First-principles data

1. Rb6AuI2Cl3 in C2/m: r2SCAN+rVV10 formation energy -1.72 eV per atom
2. Ca3GaO in Pm-3m: r²SCAN total magnetic moment per atom 0.00 μ_B/atom
3. Mn6Fe7 in R-3m: r²SCAN (remark: metallic, and in good metals electrons carry most of the heat) bulk modulus divided by modulus of rigidity 1.41, P-wave velocity V_P 5.64 km s⁻¹, shear-wave speed c_s 3.41 km s⁻¹, mean sound speed 3.77 km s⁻¹, Debye temperature θ_D 479 K, minimum lattice thermal conductivity κ_min 1.3 W/(m·K)
4. SrIrZn2 in Cmcm: r²SCAN elastic tensor component C11 118 GPa, elastic tensor component C12 27.0 GPa, elastic tensor component C13 56.4 GPa, elastic tensor component C22 87.3 GPa, elastic tensor component C23 32.3 GPa, elastic tensor component C33 64.7 GPa